First-principles data

compound, system, functional, remark, result
the gas-phase reaction Ti(N(CH3)2)4 + Si(NH2)4 → Ti(NHSi(NH2)3)(N(CH3)2)3 + HN(CH3)2, second reactant: a molecular model of an amino group; surface modeled: silicon nitride, transition-state theory with Eckart tunneling on PW6B95-D3(BJ)//ωB97X-D3(BJ), "not checked against measurements; another of the model's groups binds in the highest saddle, which may lie too low", "log10 of the rate constant in cm³ molecule⁻¹ s⁻¹ (100 °C, high-pressure limit) -20.9; log10 of the rate constant in cm³ molecule⁻¹ s⁻¹ (200 °C, high-pressure limit) -20.1; log10 of the rate constant in cm³ molecule⁻¹ s⁻¹ (300 °C, high-pressure limit) -19.5; log10 of the rate constant in cm³ molecule⁻¹ s⁻¹ (400 °C, high-pressure limit) -19.0"
gas-phase reaction Hf(CH3)2Cp2 + Si(OH)(CH3)(OSiH3)2 → Hf(OSi(CH3)(OSiH3)2)(CH3)2Cp + CpH, second reactant: a molecular model of a silanol beside a methyl; surface modeled: a low-k organosilicate, transition-state theory with Eckart tunneling on ωB97M-V//ωB97X-D3(BJ), "not checked against measurements; part of the path wasn't followed, so the barrier may be higher", "log10 of the rate constant in cm³ molecule⁻¹ s⁻¹ (100 °C, high-pressure limit) -24.8; log10 of the rate constant in cm³ molecule⁻¹ s⁻¹ (200 °C, high-pressure limit) -23.3; log10 of the rate constant in cm³ molecule⁻¹ s⁻¹ (300 °C, high-pressure limit) -22.2; log10 of the rate constant in cm³ molecule⁻¹ s⁻¹ (400 °C, high-pressure limit) -21.5"
the gas-phase protolysis GeCl4 + CH3OH → GeCl3OCH3 + HCl, -, transition-state theory with Eckart tunneling on CCSD(T)//ωB97X-D3(BJ), "the same calculation in ωB97M-V missed its lab check on rates; its basis overbinds saddles with such heavy atoms, so the barrier is probably too low", "log10 of the rate constant in cm³ molecule⁻¹ s⁻¹ (100 °C, high-pressure limit) -24.3; log10 of the rate constant in cm³ molecule⁻¹ s⁻¹ (200 °C, high-pressure limit) -22.1; log10 of the rate constant in cm³ molecule⁻¹ s⁻¹ (300 °C, high-pressure limit) -20.6; log10 of the rate constant in cm³ molecule⁻¹ s⁻¹ (400 °C, high-pressure limit) -19.6"
gas-phase oxidative addition Ru(cymene) + NH3 → RuH(cymene)(NH2), cymene: p-cymene, transition-state theory with Eckart tunneling on ωB97M-V//ωB97X-D3(BJ) (ωB97X-V for some structures), "this method missed its lab check on rates; needs a change of spin, so may be far slower; may be far slower at low pressure", "log10 of the rate constant in cm³ molecule⁻¹ s⁻¹ (100 °C, triplet path, high-pressure limit) -15.6; log10 of the rate constant in cm³ molecule⁻¹ s⁻¹ (200 °C, triplet path, high-pressure limit) -15.2; log10 of the rate constant in cm³ molecule⁻¹ s⁻¹ (300 °C, triplet path, high-pressure limit) -14.8; log10 of the rate constant in cm³ molecule⁻¹ s⁻¹ (400 °C, triplet path, high-pressure limit) -14.6"
gas-phase reaction Ru(chd)(CO)2 + Si(CH3)(OSiH3)3 → Ru(Si(OSiH3)3)(CH3)(chd)(CO)2, "second reactant: a molecular model of a methyl; surface modeled: a low-k organosilicate; chd: 1,3-cyclohexadiene", transition-state theory with Eckart tunneling on r2SCAN-D4//ωB97X-D3(BJ), not checked against measurements, "log10 of the rate constant in cm³ molecule⁻¹ s⁻¹ (100 °C, high-pressure limit) -23.2; log10 of the rate constant in cm³ molecule⁻¹ s⁻¹ (200 °C, high-pressure limit) -21.9; log10 of the rate constant in cm³ molecule⁻¹ s⁻¹ (300 °C, high-pressure limit) -21.1; log10 of the rate constant in cm³ molecule⁻¹ s⁻¹ (400 °C, high-pressure limit) -20.4"
gas-phase reaction SiCl(CH3)3 + Si(OCH3)(OSiH3)3 → Si(CH3)3(OSi(OSiH3)3) + CH3Cl, second reactant: a molecular model of a methoxy group; surface modeled: silica, transition-state theory with Eckart tunneling on r2SCAN-D4//ωB97X-D3(BJ), not checked against measurements; one step's saddle wasn't found in DFT, "log10 of the rate constant in cm³ molecule⁻¹ s⁻¹ (100 °C, high-pressure limit) -47.0; log10 of the rate constant in cm³ molecule⁻¹ s⁻¹ (200 °C, high-pressure limit) -40.5; log10 of the rate constant in cm³ molecule⁻¹ s⁻¹ (300 °C, high-pressure limit) -36.3; log10 of the rate constant in cm³ molecule⁻¹ s⁻¹ (400 °C, high-pressure limit) -33.2"
gas-phase silylation Rh(CH2CHCHCH2)Cp + SiH4 → Rh(CH2CHCHCH2)(SiH3) + CpH, -, transition-state theory with Eckart tunneling on r2SCAN-D4//ωB97X-D3(BJ), "not checked against measurements; part of the path wasn't followed, so the barrier may be higher; a far lower saddle may exist; another path may be far faster", "log10 of the rate constant in cm³ molecule⁻¹ s⁻¹ (100 °C, high-pressure limit) -32.7; log10 of the rate constant in cm³ molecule⁻¹ s⁻¹ (200 °C, high-pressure limit) -27.2; log10 of the rate constant in cm³ molecule⁻¹ s⁻¹ (300 °C, high-pressure limit) -23.6; log10 of the rate constant in cm³ molecule⁻¹ s⁻¹ (400 °C, high-pressure limit) -21.2"
gas-phase abstraction Cu(iPr-amd) + H → Cu(CH3CH(CH3)NC(CH3)NC(CH3)CH3) + H2, "iPr-amd: N,N'-diisopropylacetamidinate", transition-state theory with Eckart tunneling on PW6B95-D3(BJ)//ωB97X-D3(BJ), "not checked against measurements; in ωB97M-V at 300 °C it's limited by collisions, so only an upper bound; overstated, as the saddle lies below the reactants", "log10 of the rate constant in cm³ molecule⁻¹ s⁻¹ (100 °C, high-pressure limit) -8.7; log10 of the rate constant in cm³ molecule⁻¹ s⁻¹ (200 °C, high-pressure limit) -8.6; log10 of the rate constant in cm³ molecule⁻¹ s⁻¹ (300 °C, high-pressure limit) -8.6; log10 of the rate constant in cm³ molecule⁻¹ s⁻¹ (400 °C, high-pressure limit) -8.5"
gas-phase abstraction reaction of Cl atoms with In(CH3)3 to give In(CH2)(CH3)2 and HCl, -, transition-state theory with Eckart tunneling on PW6B95-D3(BJ)//ωB97X-D3(BJ), "overstated, as the saddle lies below the reactants; the pair may be trapped as a complex", "log10 of the rate constant in cm³ molecule⁻¹ s⁻¹ (100 °C, high-pressure limit) -9.4; log10 of the rate constant in cm³ molecule⁻¹ s⁻¹ (200 °C, high-pressure limit) -9.5; log10 of the rate constant in cm³ molecule⁻¹ s⁻¹ (300 °C, high-pressure limit) -9.7; log10 of the rate constant in cm³ molecule⁻¹ s⁻¹ (400 °C, high-pressure limit) -9.9"
silylation channel of the gas-phase SnCl4 + SiHCl3 reaction leading to Sn(SiCl3)Cl3 + HCl, -, transition-state theory with Eckart tunneling on r2SCAN-D4//ωB97X-D3(BJ), not checked against measurements, "log10 of the rate constant in cm³ molecule⁻¹ s⁻¹ (100 °C, high-pressure limit) -41.0; log10 of the rate constant in cm³ molecule⁻¹ s⁻¹ (200 °C, high-pressure limit) -35.5; log10 of the rate constant in cm³ molecule⁻¹ s⁻¹ (300 °C, high-pressure limit) -31.8; log10 of the rate constant in cm³ molecule⁻¹ s⁻¹ (400 °C, high-pressure limit) -29.2"
gas-phase ligand exchange Cu(Me-amd) + Si2H6 → CuH + CH3NC(CH3)N(CH3)SiH2SiH3, "Me-amd: N,N'-dimethylacetamidinate", transition-state theory with Eckart tunneling on PW6B95-D3(BJ)//ωB97X-D3(BJ), "not checked against measurements; overstated, as the saddle lies below the reactants; the pair may be trapped as a complex", "log10 of the rate constant in cm³ molecule⁻¹ s⁻¹ (100 °C, high-pressure limit) -9.6; log10 of the rate constant in cm³ molecule⁻¹ s⁻¹ (200 °C, high-pressure limit) -9.8; log10 of the rate constant in cm³ molecule⁻¹ s⁻¹ (300 °C, high-pressure limit) -10.2; log10 of the rate constant in cm³ molecule⁻¹ s⁻¹ (400 °C, high-pressure limit) -10.9"
homogeneous gas reaction in which PtF6 and AlCl3 swap ligands to yield PtClF5 and AlCl2F, -, transition-state theory with Eckart tunneling on r2SCAN-D4//ωB97X-D3(BJ), "not checked against measurements; in ωB97M-V at 300 °C it's limited by collisions, so only an upper bound; overstated, as the saddle lies below the reactants; the pair may be trapped as a complex; strong spin-orbit coupling is left out", "log10 of the rate constant in cm³ molecule⁻¹ s⁻¹ (100 °C, high-pressure limit) -9.6; log10 of the rate constant in cm³ molecule⁻¹ s⁻¹ (200 °C, high-pressure limit) -9.6; log10 of the rate constant in cm³ molecule⁻¹ s⁻¹ (300 °C, high-pressure limit) -9.5; log10 of the rate constant in cm³ molecule⁻¹ s⁻¹ (400 °C, high-pressure limit) -9.5"
the gas-phase silylation CuCl + SiHCl3 → Cu(SiCl3) + HCl, -, transition-state theory with Eckart tunneling on ωB97M-V//ωB97X-D3(BJ), not checked against measurements, "log10 of the rate constant in cm³ molecule⁻¹ s⁻¹ (100 °C, high-pressure limit) -25.2; log10 of the rate constant in cm³ molecule⁻¹ s⁻¹ (200 °C, high-pressure limit) -22.6; log10 of the rate constant in cm³ molecule⁻¹ s⁻¹ (300 °C, high-pressure limit) -20.8; log10 of the rate constant in cm³ molecule⁻¹ s⁻¹ (400 °C, high-pressure limit) -19.6"
gas-phase reaction MoF6 + Si(NH2)(OSiH3)3 → Mo(NH2)F5 + SiF(OSiH3)3, second reactant: a molecular model of an amino group on oxide; surface modeled: silicon oxynitride, transition-state theory with Eckart tunneling on PW6B95-D3(BJ)//ωB97X-D3(BJ), not checked against measurements, "log10 of the rate constant in cm³ molecule⁻¹ s⁻¹ (100 °C, high-pressure limit) -19.0; log10 of the rate constant in cm³ molecule⁻¹ s⁻¹ (200 °C, high-pressure limit) -18.7; log10 of the rate constant in cm³ molecule⁻¹ s⁻¹ (300 °C, high-pressure limit) -18.4; log10 of the rate constant in cm³ molecule⁻¹ s⁻¹ (400 °C, high-pressure limit) -18.2"
gas-phase formation of Ga(C2H5)2(CH3O) and C2H6 from Ga(C2H5)3 and CH3OH by protonolysis, -, transition-state theory with Eckart tunneling on PW6B95-D3(BJ)//ωB97X-D3(BJ), the same calculation in ωB97M-V missed its lab check on rates, "log10 of the rate constant in cm³ molecule⁻¹ s⁻¹ (100 °C, high-pressure limit) -19.1; log10 of the rate constant in cm³ molecule⁻¹ s⁻¹ (200 °C, high-pressure limit) -18.2; log10 of the rate constant in cm³ molecule⁻¹ s⁻¹ (300 °C, high-pressure limit) -17.6; log10 of the rate constant in cm³ molecule⁻¹ s⁻¹ (400 °C, high-pressure limit) -17.1"
gas-phase protolysis Ru(C2H5)Cp(CO)2 + HN(CH3)2 → Ru(N(CH3)2)Cp(CO)2 + C2H6, -, transition-state theory with Eckart tunneling on ωB97M-V//ωB97X-D3(BJ), this method missed its lab check on rates, "log10 of the rate constant in cm³ molecule⁻¹ s⁻¹ (100 °C, high-pressure limit) -46.3; log10 of the rate constant in cm³ molecule⁻¹ s⁻¹ (200 °C, high-pressure limit) -39.9; log10 of the rate constant in cm³ molecule⁻¹ s⁻¹ (300 °C, high-pressure limit) -35.6; log10 of the rate constant in cm³ molecule⁻¹ s⁻¹ (400 °C, high-pressure limit) -32.5"
gas-phase reaction Ru(dmbd)(CO)2 + cyclo[NHSiH2NHSiH2] → RuH(cyclo[NSiH2NHSiH2])(dmbd)(CO)2, "second reactant: a molecular model of a silazane ring of two Si; surface modeled: silicon nitride; dmbd: 2,3-dimethylbutadiene", transition-state theory with Eckart tunneling on r2SCAN-D4//ωB97X-D3(BJ), "not checked against measurements; the pair has a much lower bound form, so the molecule may stay on the site instead; a structure keeps a stray imaginary mode; part of the path wasn't followed, so the barrier may be higher", "log10 of the rate constant in cm³ molecule⁻¹ s⁻¹ (100 °C, high-pressure limit) -23.5; log10 of the rate constant in cm³ molecule⁻¹ s⁻¹ (200 °C, high-pressure limit) -21.8; log10 of the rate constant in cm³ molecule⁻¹ s⁻¹ (300 °C, high-pressure limit) -20.7; log10 of the rate constant in cm³ molecule⁻¹ s⁻¹ (400 °C, high-pressure limit) -19.9"
silylation channel of the gas-phase SiH3N(CH3)2 + SiH2Cl2 reaction leading to SiH3SiHCl2 + HN(CH3)2, -, transition-state theory with Eckart tunneling on CCSD(T)//ωB97X-D3(BJ), not checked against measurements, "log10 of the rate constant in cm³ molecule⁻¹ s⁻¹ (100 °C, high-pressure limit) -35.2; log10 of the rate constant in cm³ molecule⁻¹ s⁻¹ (200 °C, high-pressure limit) -30.9; log10 of the rate constant in cm³ molecule⁻¹ s⁻¹ (300 °C, high-pressure limit) -28.1; log10 of the rate constant in cm³ molecule⁻¹ s⁻¹ (400 °C, high-pressure limit) -26.1"
gas-phase silylation Cu(acac)2 + Si2H6 → Cu(SiH3)(acac) + SiH3OC(CH3)(CHC(CH3)(O)), acac: acetylacetonate, transition-state theory with Eckart tunneling on PW6B95-D3(BJ)//ωB97X-D3(BJ), not checked against measurements, "log10 of the rate constant in cm³ molecule⁻¹ s⁻¹ (100 °C, high-pressure limit) -30.6; log10 of the rate constant in cm³ molecule⁻¹ s⁻¹ (200 °C, high-pressure limit) -27.2; log10 of the rate constant in cm³ molecule⁻¹ s⁻¹ (300 °C, high-pressure limit) -24.9; log10 of the rate constant in cm³ molecule⁻¹ s⁻¹ (400 °C, high-pressure limit) -23.3"
the gas-phase ligand exchange MoF5 + BH3 → MoHF4 + BH2F, -, transition-state theory with Eckart tunneling on CCSD(T)//ωB97X-D3(BJ), "not checked against measurements; in ωB97M-V at 300 °C it's limited by collisions, so only an upper bound; overstated, as the saddle lies below the reactants; its basis overbinds saddles with such heavy atoms, so the barrier is probably too low", "log10 of the rate constant in cm³ molecule⁻¹ s⁻¹ (100 °C, high-pressure limit) -9.2; log10 of the rate constant in cm³ molecule⁻¹ s⁻¹ (200 °C, high-pressure limit) -9.2; log10 of the rate constant in cm³ molecule⁻¹ s⁻¹ (300 °C, high-pressure limit) -9.1; log10 of the rate constant in cm³ molecule⁻¹ s⁻¹ (400 °C, high-pressure limit) -9.1"
homogeneous gas reaction in which HfF4 and SiH2Cl2 swap ligands to yield HfClF3 and SiH2ClF, -, transition-state theory with Eckart tunneling on CCSD(T)//ωB97X-D3(BJ), "not checked against measurements; its basis overbinds saddles with such heavy atoms, so the barrier is probably too low", "log10 of the rate constant in cm³ molecule⁻¹ s⁻¹ (100 °C, high-pressure limit) -18.6; log10 of the rate constant in cm³ molecule⁻¹ s⁻¹ (200 °C, high-pressure limit) -17.7; log10 of the rate constant in cm³ molecule⁻¹ s⁻¹ (300 °C, high-pressure limit) -17.1; log10 of the rate constant in cm³ molecule⁻¹ s⁻¹ (400 °C, high-pressure limit) -16.6"
silylation channel of the gas-phase InCl3 + SiH2Cl2 reaction leading to In(SiHCl2)Cl2 + HCl, -, transition-state theory with Eckart tunneling on PBE0-D3(BJ)//ωB97X-D3(BJ), not checked against measurements, "log10 of the rate constant in cm³ molecule⁻¹ s⁻¹ (100 °C, high-pressure limit) -32.2; log10 of the rate constant in cm³ molecule⁻¹ s⁻¹ (200 °C, high-pressure limit) -28.5; log10 of the rate constant in cm³ molecule⁻¹ s⁻¹ (300 °C, high-pressure limit) -26.0; log10 of the rate constant in cm³ molecule⁻¹ s⁻¹ (400 °C, high-pressure limit) -24.2"
gas-phase reaction SiCl3(CH2CH2CH3) + SiF(OSiH3)3 → SiFCl2(CH2CH2CH3) + SiCl(OSiH3)3, second reactant: a molecular model of a fluoride; surface modeled: silica, transition-state theory with Eckart tunneling on ωB97M-V//ωB97X-D3(BJ), not checked against measurements, "log10 of the rate constant in cm³ molecule⁻¹ s⁻¹ (100 °C, high-pressure limit) -39.3; log10 of the rate constant in cm³ molecule⁻¹ s⁻¹ (200 °C, high-pressure limit) -34.5; log10 of the rate constant in cm³ molecule⁻¹ s⁻¹ (300 °C, high-pressure limit) -31.4; log10 of the rate constant in cm³ molecule⁻¹ s⁻¹ (400 °C, high-pressure limit) -29.1"
gas-phase reaction WCl5 + SiH(OSiH3)3 → W(Si(OSiH3)3)Cl4 + HCl, second reactant: a molecular model of a hydride; surface modeled: silica, transition-state theory with Eckart tunneling on r2SCAN-D4//ωB97X-D3(BJ), "not checked against measurements; another of the model's groups binds in the highest saddle, which may lie too low; strong spin-orbit coupling is left out", "log10 of the rate constant in cm³ molecule⁻¹ s⁻¹ (100 °C, high-pressure limit) -29.8; log10 of the rate constant in cm³ molecule⁻¹ s⁻¹ (200 °C, high-pressure limit) -26.7; log10 of the rate constant in cm³ molecule⁻¹ s⁻¹ (300 °C, high-pressure limit) -24.7; log10 of the rate constant in cm³ molecule⁻¹ s⁻¹ (400 °C, high-pressure limit) -23.2"
gas-phase protolysis Ru(C2H5)Cp(CO)2 + H2O2 → Ru(OOH)Cp(CO)2 + C2H6, -, transition-state theory with Eckart tunneling on PW6B95-D3(BJ)//ωB97X-D3(BJ), the same calculation in ωB97M-V missed its lab check on rates, "log10 of the rate constant in cm³ molecule⁻¹ s⁻¹ (100 °C, high-pressure limit) -41.3; log10 of the rate constant in cm³ molecule⁻¹ s⁻¹ (200 °C, high-pressure limit) -35.7; log10 of the rate constant in cm³ molecule⁻¹ s⁻¹ (300 °C, high-pressure limit) -31.9; log10 of the rate constant in cm³ molecule⁻¹ s⁻¹ (400 °C, high-pressure limit) -29.3"
homogeneous gas reaction in which WOCl4 and SiH2I2 swap ligands to yield WOCl3I and SiH2ClI, -, transition-state theory with Eckart tunneling on PW6B95-D3(BJ)//ωB97X-D3(BJ), not checked against measurements, "log10 of the rate constant in cm³ molecule⁻¹ s⁻¹ (100 °C, high-pressure limit) -24.8; log10 of the rate constant in cm³ molecule⁻¹ s⁻¹ (200 °C, high-pressure limit) -22.8; log10 of the rate constant in cm³ molecule⁻¹ s⁻¹ (300 °C, high-pressure limit) -21.5; log10 of the rate constant in cm³ molecule⁻¹ s⁻¹ (400 °C, high-pressure limit) -20.5"
gas-phase reaction HfCp2Cl2 + Si(NH2)4 → Hf(NHSi(NH2)3)CpCl2 + CpH, second reactant: a molecular model of an amino group; surface modeled: silicon nitride, transition-state theory with Eckart tunneling on PW6B95-D3(BJ)//ωB97X-D3(BJ), "not checked against measurements; another of the model's groups binds in the highest saddle, which may lie too low", "log10 of the rate constant in cm³ molecule⁻¹ s⁻¹ (100 °C, high-pressure limit) -25.6; log10 of the rate constant in cm³ molecule⁻¹ s⁻¹ (200 °C, high-pressure limit) -23.8; log10 of the rate constant in cm³ molecule⁻¹ s⁻¹ (300 °C, high-pressure limit) -22.5; log10 of the rate constant in cm³ molecule⁻¹ s⁻¹ (400 °C, high-pressure limit) -21.6"
homogeneous gas reaction in which BBr3 and AlH3 swap ligands to yield BHBr2 and AlH2Br, -, transition-state theory with Eckart tunneling on PBE0-D3(BJ)//ωB97X-D3(BJ), "not checked against measurements; in ωB97M-V at 300 °C it's limited by collisions, so only an upper bound; overstated, as the saddle lies below the reactants", "log10 of the rate constant in cm³ molecule⁻¹ s⁻¹ (100 °C, high-pressure limit) -9.4; log10 of the rate constant in cm³ molecule⁻¹ s⁻¹ (200 °C, high-pressure limit) -9.3; log10 of the rate constant in cm³ molecule⁻¹ s⁻¹ (300 °C, high-pressure limit) -9.3; log10 of the rate constant in cm³ molecule⁻¹ s⁻¹ (400 °C, high-pressure limit) -9.2"
the gas-phase protolysis SiH(CH3)3 + HI → SiI(CH3)3 + H2, -, transition-state theory with Eckart tunneling on PBE0-D3(BJ)//ωB97X-D3(BJ), the same calculation in ωB97M-V missed its lab check on rates, "log10 of the rate constant in cm³ molecule⁻¹ s⁻¹ (100 °C, high-pressure limit) -28.0; log10 of the rate constant in cm³ molecule⁻¹ s⁻¹ (200 °C, high-pressure limit) -24.8; log10 of the rate constant in cm³ molecule⁻¹ s⁻¹ (300 °C, high-pressure limit) -22.7; log10 of the rate constant in cm³ molecule⁻¹ s⁻¹ (400 °C, high-pressure limit) -21.2"
gas-phase reaction HfCp2Cl2 + Si(OH)(CH3)(OSiH3)2 → Hf(OSi(CH3)(OSiH3)2)Cp2Cl + HCl, second reactant: a molecular model of a silanol beside a methyl; surface modeled: a low-k organosilicate, transition-state theory with Eckart tunneling on ωB97M-V//ωB97X-D3(BJ), "not checked against measurements; overstated, as the saddle lies below the reactants", "log10 of the rate constant in cm³ molecule⁻¹ s⁻¹ (100 °C, high-pressure limit) -16.4; log10 of the rate constant in cm³ molecule⁻¹ s⁻¹ (200 °C, high-pressure limit) -16.8; log10 of the rate constant in cm³ molecule⁻¹ s⁻¹ (300 °C, high-pressure limit) -16.9; log10 of the rate constant in cm³ molecule⁻¹ s⁻¹ (400 °C, high-pressure limit) -17.0"
gas-phase formation of Ga(C2H5)2Cl and C2H6 from Ga(C2H5)3 and HCl by protonolysis, -, transition-state theory with Eckart tunneling on r2SCAN-D4//ωB97X-D3(BJ), the same calculation in ωB97M-V missed its lab check on rates, "log10 of the rate constant in cm³ molecule⁻¹ s⁻¹ (100 °C, high-pressure limit) -12.2; log10 of the rate constant in cm³ molecule⁻¹ s⁻¹ (200 °C, high-pressure limit) -12.4; log10 of the rate constant in cm³ molecule⁻¹ s⁻¹ (300 °C, high-pressure limit) -12.5; log10 of the rate constant in cm³ molecule⁻¹ s⁻¹ (400 °C, high-pressure limit) -12.5"
the gas-phase reaction TiCl4 + C6H5OH → Ti(OC6H5)Cl3 + HCl, "second reactant: a molecular model of a phenolic hydroxyl; surface modeled: an oxidised carbon mask, or a resist", transition-state theory with Eckart tunneling on ωB97M-V//ωB97X-D3(BJ), not checked against measurements, "log10 of the rate constant in cm³ molecule⁻¹ s⁻¹ (100 °C, high-pressure limit) -19.3; log10 of the rate constant in cm³ molecule⁻¹ s⁻¹ (200 °C, high-pressure limit) -18.4; log10 of the rate constant in cm³ molecule⁻¹ s⁻¹ (300 °C, high-pressure limit) -17.7; log10 of the rate constant in cm³ molecule⁻¹ s⁻¹ (400 °C, high-pressure limit) -17.2"